r2SCAN+rVV10 gives a 6-layer stack of WS2 in AbA BcB AbA CaC AbA BcB stacking (sites lettered from the bottom, anions in capitals) (remark: not checked against measurements) an average electrostatic potential at the atoms of layer 5 relative to those of layer 4 (layers numbered from the bottom) of -55.1 mV, an areal density of electrons transferred upward from layer 4 to layer 5 of 1.72 ×10¹² cm⁻², an average electrostatic potential at the atoms of layer 6 relative to those of layer 5 (layers numbered from the bottom) of -60.6 mV and an areal density of electrons transferred upward from layer 5 to layer 6 of 1.70 ×10¹² cm⁻².